Q: What does r²SCAN+rVV10 give for a freestanding sheet of 2H-SnS2 in P-3m1 (1 layer thick)?
A: The valence band maximum below the vacuum level is 7.07 eV.
Experimentally, SnS2 (P-3m1) has an ionisation energy of 6.44 eV (single crystal, 300 K, slight surface contamination, possible band bending, XPS).

Q: What does r²SCAN give for the (11-20) surface of GaAlAs2 in R3m (6.0 Å film)?
A: The valence band maximum below the vacuum level is 5.46 eV.

Task: estimate the PBEsol result for a film with its surfaces parallel to the (110) planes of Ga1 Sb1 (~9 Å thick).
Answer: valence band maximum below the vacuum level 4.55 eV

Q: What does HSE06@PBE give for a sheet of Hf3ZrS8 in P2/m (1 layer)?
A: The valence band maximum below the vacuum level is 6.90 eV.

Q: What does r²SCAN+D3(BJ) give for a freestanding sheet of Se3 Zr1 in P21/m (2-layer stack)?
A: The valence band maximum below the vacuum level is 5.60 eV.

Task: estimate the LDA result for a freestanding sheet of Pt1 S2 Se2 Sn1 in C2/m (2-layer stack).
Answer: valence band maximum below the vacuum level 5.91 eV

Task: estimate the PBE result for the (10-10) face of wurtzite CdTe (thickness t = 12.1 Å).
Answer: valence band maximum below the vacuum level 5.31 eV
Experiment gives CdTe (phase not stated) an ionisation energy of 5.78 eV (p-type, quoted as hole affinity).

Task: estimate the PBE+D3(BJ) result for a freestanding sheet of In2 Se1 Te1 in R3m (2-layer stack) (remark: doubtful).
Answer: valence band maximum below the vacuum level 5.06 eV